| formula | symmetry | system | theory | mean Si–P distance over 4 neighbors of the defect Si atom in a 64-site cell with one k-point [Å] | total spin moment m_spin [Bohr magnetons] |
|---|---|---|---|---|---|
| zinc-blende GaP | F-43m | Si on Ga's site, charge +1, Td symmetry | DFT (r2SCAN) | 2.286 | 0 |